Calculated properties

With transition-state theory on rev-vdW-DF2//r2SCAN+rVV10, we obtain for the reaction Ru(EtCp)2 → Ru(EtCp)* + EtCp* (Ru(EtCp)2 = bis(ethylcyclopentadienyl)ruthenium) at a full inhibitor layer of octylphosphonic acid (bound by OctPO3H2 → PC8H18O3* + ½ H2; 5.4 per nm²), less one molecule per cell, on bare (111) face of copper (1.48 nm² cell, gas at 10 Pa) (remark: not checked against measurements; a surface atom is drawn up, over an unknown barrier; an inhibitor lifts off the surface, over an unknown barrier; from a constrained structure, not a true saddle; includes a rearrangement of the surface; the inhibitors move aside, over an unknown barrier; the reference layer relaxed to a lower form; with estimated vibrations) a log10 of the rate constant of the reaction from the adsorbed state in s⁻¹ (250 °C) of -30.3.
Calculations on tris(methylcyclopentadienyl)yttrium adsorbed on amorphous HfO2 with 6.7×10¹⁴ OH/cm² (1.19 nm² cell) with rev-vdW-DF2//r2SCAN+rVV10 (remark: not checked against measurements; crowded by its periodic images; one patch of a glass that a learned potential made) yield a molecular adsorption energy (negative if bound) of -1.33 eV.
With transition-state theory on ωB97M-V//r2SCAN+rVV10, we obtain for the reaction C4H10O3P* + H2O → BuPO3H2 + OH* at a full inhibitor layer of butylphosphonic acid (bound by BuPO3H2 + OH* → PC4H10O3* + H2O; 3.4 per nm²) on amorphous MoO3 slab with a surface OH density of 4.1 per nm², modeling the native oxide on molybdenum (1.46 nm² cell, gas at 10 Pa) (remark: r2SCAN+rVV10 missed its lab check on layers' densities and losses; from a constrained structure, not a true saddle; one patch of a glass that a learned potential made; with estimated vibrations) a log10 of the net rate per site in s⁻¹, ignoring competing reactions (150 °C) of -9.7, a log10 of the net rate per site in s⁻¹, ignoring competing reactions (250 °C) of -7.2, a log10 of the net rate per site in s⁻¹, ignoring competing reactions (350 °C) of -5.5 and a log10 of the net rate per site in s⁻¹, ignoring competing reactions (450 °C) of -4.2.
Calculations on the reaction Mo(cht)(CO)3 → Mo(cht)(CO)2* + CO* (and then CO leaves to the gas; Mo(cht)(CO)3 = tricarbonyl(cycloheptatriene)molybdenum) at a full inhibitor layer of pyridine (bound by pyridine → C5H4N* + ½ H2; 4.5 per nm²), less one molecule per cell, on bare TiN(100) (1.78 nm² cell, gas at 10 Pa) with transition-state theory on rev-vdW-DF2//r2SCAN+rVV10 (remark: not checked against measurements; a spectator ligand has slipped on or left its metal; an unconfirmed saddle; with estimated vibrations) yield a log10 of the reverse rate constant in s⁻¹ (250 °C) of 8.4 and a log10 of the reaction probability per collision (250 °C) of -21.6.